Computed values

ErSm2K3Se6 (C2/m, no. 12) was studied in r²SCAN+rVV10, where its effective hole mass parallel to a equals 0.51 m_0, its effective hole mass parallel to b equals 0.51 m_0 and its mh* (⊥ ab plane) equals 2.9 m_0. Within r2SCAN meta-GGA, GaBaLiO3 (Cmcm, no. 63) is found to have a hole effective mass along the c axis of 0.50 m_0 and an effective hole mass parallel to a of 2.0 m_0. Within r2SCAN meta-GGA, CuTmCaSe2S (Cmcm, no. 63) is found to have an effective hole mass parallel to a of 0.74 m_0, a hole effective mass along the c axis of 1.1 m_0 and an effective hole mass parallel to b of 1.3 m_0. Within r2SCAN meta-GGA, Ba2SrIn2O6 (I4/mmm) is found to have a hole eff. mass (ab plane) of 0.66 m_0. SnMnTeO6 (P-31c, no. 163) was studied in r²SCAN+U, where its hole eff. mass (ab plane) equals 14 m_0 and its hole effective mass along the c axis equals 24 m_0. BaAg2ZrBr8 (P-1) was studied in r²SCAN+rVV10, where its valence-band hole effective mass at an angle of 5° to c equals 2.0 m_0, its hole mass 8° off the (010) normal equals 3.8 m_0 and its hole mass 9° off the a-axis equals 17 m_0. nickel chromite (NiCr2O4) (Ima2, no. 46) was studied in r²SCAN+U, where its effective hole mass parallel to a equals 1.9 m_0, its hole effective mass along the c axis equals 2.5 m_0 and its effective hole mass parallel to b equals 15 m_0. Within r²SCAN+U, V2CrCsO7 (P2/c, no. 13) is found to have a hole effective mass along the c axis of 8.2 m_0 and an effective hole mass parallel to b of 9.7 m_0. Within r2SCAN meta-GGA, HgTeF6 (P-31c, no. 163) is found to have a hole eff. mass (ab plane) of 1.1 m_0 and a hole effective mass along the c axis of 0.89 m_0. U2ScBa3O9 (Cm, no. 8) was studied in r²SCAN+U, where its effective hole mass parallel to b equals 14 m_0. Within r²SCAN+rVV10, C14H4S12 (P-1, no. 2) is found to have a hole mass 7° off the a-axis of 0.92 m_0, an effective mass of holes at 7° to the ab-plane normal of 4.1 m_0 and a mh* (13° from b) of 11 m_0. PuCdCsTe3 (Cmcm, no. 63) was studied in r²SCAN+rVV10, where its hole effective mass along the c axis equals 0.33 m_0, its effective hole mass parallel to a equals 0.97 m_0 and its effective hole mass parallel to b equals 1.9 m_0. Within r²SCAN+rVV10, UBi3Rb3S8 (R-3m, no. 166) is found to have a hole eff. mass (ab plane) of 13 m_0. Within r2SCAN meta-GGA, Li2AgNpO6 (C2/m) (remark: Its Ag is formally divalent, but has no moment here. Opposed spins weren't tried, and may lie lower and have a far wider gap, so this state and its values may be false) is found to have an effective hole mass parallel to b of 1.5 m_0, an effective hole mass 15° away from the [10−1] direction of 1.6 m_0 and an effective hole mass 25° away from the [101] direction of 2.5 m_0. V2Ti4O9 (Cc, no. 9) was studied in r²SCAN+U, where its effective hole mass along a direction tilted 2° from the normal to the b–c plane equals 4.7 m_0, its effective hole mass parallel to b equals 15 m_0 and its valence-band hole effective mass at an angle of 2° to c equals 17 m_0. FrZnBr3 (C2/m) was studied in r²SCAN+rVV10, where its effective hole mass 6° away from the [10−1] direction equals 0.82 m_0, its effective hole mass parallel to b equals 2.4 m_0 and its effective hole mass 31° away from the [101] direction equals 7.0 m_0.